Simulation summary

Calculations on Ge2ZnO2BrCl (P-1) with r2SCAN (remark: doubtful: it includes the strain energy of another functional's geometry) yield a mixing energy relative to Ge2ZnO2Cl2 and Ge2ZnO2Br2 in the C2/m structure of 0.449 meV/atom.
Calculations on Ge4Zn2O4Br3Cl (P1) with r2SCAN+rVV10 yield a mixing energy relative to Ge2ZnO2Cl2 and Ge2ZnO2Br2 in the C2/m structure of 1.083 meV/atom.